PBEsol predicts that ScVC2 in R-3m (remark: doubtful: it includes the strain energy of another functional's geometry) has a ΔEf of -0.51 eV/atom.

PBEsol gives FeBiBr in Pmn21 a volume of 22.1 Å³/atom.

PBE predicts that Sr2HfZrO6 in P4/mbm (+2.4% biaxial strain in the (001) plane, other dimensions held) (remark: doubtful) has a direction-averaged hole mass mh (harmonic mean) of 2.268 m₀.

LDA predicts that Ge2As2Te5 in P-3m1 (+2.4% biaxial strain in the (0001) plane, other dimensions held) has a strain energy of 11.82 meV/atom and an average in-plane normal stress (+ tensile, − compressive) of 2.962 GPa.

PBEsol gives BaSrHf2O6 in Fm-3m (-0.8% biaxial strain in the (110) plane) (remark: doubtful) a strain energy of 2.013 meV/atom.

r2SCAN+rVV10 predicts that BaAl2HfO6 in P4/mmm has a calculated smallest valence-to-conduction band gap at the same k-point of 3.007 eV.

PBE predicts that Ni7Au6Ge2 in Fd-3m has a maximum spin magnetic moment on a single atom of 0.000 μB.

PBEsol predicts that La2YTaO7 in Cmmm has a longest Y–X distance (X = first-shell neighbor) of 2.610 Å.

PBE gives Mg6ZnO7 in R-3m (+0.8% uniaxial strain along [0001]) a volume of 9.7 Å³/atom.

PBE0@PBE predicts that BaPbSr2Hf4O12 in I4/mmm (at 15 GPa) has a calculated smallest valence-to-conduction band gap at the same k-point of 6.174 eV.

SevenNet-0 (machine-learned potential) gives Ga4P2AsSb in Amm2 (+3% uniaxial strain along [100]) a strain energy of 4.487 meV/atom and a uniaxial stress (tension positive) of 2.054 GPa.

PBE predicts that thortveitite-type Mg2As2O7 (+1% biaxial strain in the (001) plane) has a strain energy of 0.966 meV/atom and an average in-plane normal stress (+ tensile, − compressive) of 1.383 GPa.

Tersoff (force field) predicts that Si7C3 in Imm2 (remark: doubtful: it relaxed to a cell whose proportions differ from the given one's by over 8%) has a volume of 13.7 Å³/atom.

PBEsol gives HfZrTi2O8 in Pm (+1% uniaxial strain along [001]) a unit cell dimension a of 6.188 Å, a b-axis lattice constant of 3.879 Å, a c of 9.350 Å, a calculated density of 3.650 g/cm^3, a mean nearest-neighbour distance of 1.885 Å and a minimum distance from Zr to its nearest neighbors of 1.963 Å.

PBE+D3(BJ) predicts that 1T-PtSe2 (at 2 GPa) has a lowest zone-centre optic mode frequency (negative when imaginary) of 162.1 cm⁻¹.

PBEsol gives NiS in Cmc21 a calculated density of 4.934 g/cm^3, a mean nearest-neighbour distance of 2.151 Å, a unit cell dimension a of 3.400 Å, a b-axis lattice constant of 5.908 Å, a c of 6.082 Å and a mean distance d_avg of the 4 nearest atoms from the Ni site of 2.156 Å. Experimentally, NiS (millerite, R3m) has a density of 5.25 g/cm³.